Computed values

## VMoN2 in R-3m, on the lattice of ZrMoN2
DFT-r2SCAN results
remark: doubtful
magnetization M: 0.25 μB/atom